Simulation summary

Within r2SCAN meta-GGA, Ca$_{6}$MgGa$_{5}$ (space group Cmmm, No. 65) is found to have a wavelength of the dip in reflectivity of 550 nm and a minimum reflectance of the dip of 53 %.

LaY$_{4}$Te$_{5}$ (space group Immm, No. 71) was studied in r²SCAN+rVV10, where its wavelength of the dip in reflectivity equals 470 nm and its minimum reflectance of the dip equals 9 %.